Computed values

We ran DFT (r2SCAN) on an interstitial Co atom (Co_i) in hexagonal Pd2Si (palladium silicide) (P-62m, #189) (remark: not checked against measurements) and found that its dissolution energy of Co, referenced to bulk Co is 0.80 eV.
When interstitial Ag in amorphous Si4O5N2 (charge -1, Fermi level at mid-gap, mean over cells' lowest sites) is calculated with DD-PBE0 on r2SCAN geometries (remark: not checked against measurements; a learned potential made the glass), the solution energy referenced to the isolated Ag atom is 0.21 eV.
We ran DFT (r2SCAN) on interstitial Mn in TaN (P-62m) (remark: not checked against measurements; may not be converged with the cell's size) and found that its dissolution energy of Mn, referenced to bulk Mn is 7.35 eV.
When La_i in a-SiCN:H ([H] = 21 at.%) (charge +2, Fermi level at mid-gap, mean over cells' lowest sites) is calculated with DD-PBE0 on r2SCAN geometries (remark: not checked against measurements; the glass is a bond-switching model; the guest binds to a flaw of the glass in some cells; the glass settled further in some cells; charge or spin leaves the guest in some cells), the solution energy referenced to the isolated La atom is -5.77 eV.
We ran HSE06 on r2SCAN geometries on W_i in a-SiCN:H ([H] = 39 at.%) (charge +1, Fermi level at mid-gap, mean over cells' lowest sites) (remark: not checked against measurements; the glass is a bond-switching model) and found that its solution energy referenced to the isolated W atom is -3.20 eV.
We ran DFT (r2SCAN) on interstitial Rh in amorphous LaAlO3 (charge +2, Fermi level at mid-gap, mean over cells' lowest sites) (remark: not checked against measurements; a learned potential made the glass) and found that its dissolution energy relative to bulk Rh is 2.40 eV and its solution energy referenced to the isolated Rh atom is -3.01 eV.
We ran optB86b-vdW on r2SCAN geometries on Li on Al's site in Ni2Al3 (P-3m1) (the lowest of the inequivalent sites, rich limits set by the pure elements or spontaneous vacancies, ignoring other compounds) (remark: not checked against measurements) and found that its Li impurity formation energy in the Ni-rich limit, referenced to bulk Li is 0.26 eV and its Li impurity formation energy in the Al-rich limit, referenced to bulk Li is 1.29 eV.
We ran PBEsol on r2SCAN geometries on vanadium substituting for Nb in hexagonal NbSi2 (niobium silicide) (P6_222, #180) (remark: not checked against measurements) and found that its solution energy of V relative to bulk V and bulk Nb is 0.47 eV.
We ran optB86b-vdW on r2SCAN geometries on Cr substituting for Si (Cr_Si) in orthorhombic TiSi2 (titanium silicide) (Cmcm, #63) (the lowest of the inequivalent sites, rich limits set by the pure elements or spontaneous vacancies, ignoring other compounds) (remark: not checked against measurements) and found that its Cr impurity formation energy in the Ti-rich limit, referenced to bulk Cr is 0.43 eV and its Cr impurity formation energy in the Si-rich limit, referenced to bulk Cr is 1.28 eV.
When a single Mo interstitial in amorphous sp² BN (charge +2, Fermi level at mid-gap, mean over cells' lowest sites) is calculated with PBEsol on r2SCAN geometries (remark: not checked against measurements; the glass is a bond-switching model; the glass settled further in some cells; this method may prefer other sites), the dissolution energy relative to bulk Mo is 3.15 eV and the solution energy referenced to the isolated Mo atom is -3.97 eV.
We ran DFT (r2SCAN) on Ca substituting for Ni (Ca_Ni) in cubic intermetallic NiAl (Pm-3m, #221) (rich limits set by the pure elements or spontaneous vacancies, ignoring other compounds) (remark: not checked against measurements; may not be converged with the cell's size) and found that its Ca impurity formation energy in the Ni-rich limit, referenced to bulk Ca is 4.23 eV and its Ca impurity formation energy in the Al-rich limit, referenced to bulk Ca is 3.18 eV.
We ran DD-PBE0 on r2SCAN geometries on interstitial Mo in amorphous Y2O3 (charge +3, Fermi level at mid-gap, mean over cells' lowest sites) (remark: not checked against measurements; a learned potential made the glass; the glass settled further in some cells) and found that its solution energy referenced to the isolated Mo atom is -5.38 eV.
When a single Mg impurity atom in a borosilicate glass of composition four B to 15 Si (charge 0, mean over cells' lowest sites) is calculated with PBEsol on r2SCAN geometries (remark: not checked against measurements; the glass is a bond-switching model), the dissolution energy relative to bulk Mg is 0.75 eV and the solution energy referenced to the isolated Mg atom is -0.96 eV.
We ran r2SCAN on r2SCAN+rVV10 geometries on one Kr atom in Zr2Al2O7 in the amorphous state (at one cell's lowest site, centred 1.96 Å from the nearest atom of the undisturbed glass, closest contact Kr to O 2.68 Å) (remark: not checked against measurements; a learned potential made the glass; bonds of the glass change) and found that its solution energy (relative to the free gas, negative if bound) is 2.22 eV.
When Pt on Ta's site in Ta4N5 (I4/m) (rich limits set by the pure elements or spontaneous vacancies, ignoring other compounds) is calculated with PBEsol on r2SCAN geometries (remark: not checked against measurements), the Pt impurity formation energy in the Ta-rich limit, referenced to bulk Pt is 5.80 eV and the Pt impurity formation energy in the N-rich limit, referenced to bulk Pt is 2.96 eV.
We ran RPBE on r2SCAN geometries on interstitial Si in amorphous Ni50Zr50 (relaxed from the largest voids, mean over sites) (remark: not checked against measurements; a learned potential made the glass) and found that its dissolution energy relative to bulk Si is -1.19 eV and its dissolution energy at the saddle point of the lowest-barrier hop, relative to bulk Si is -0.46 eV.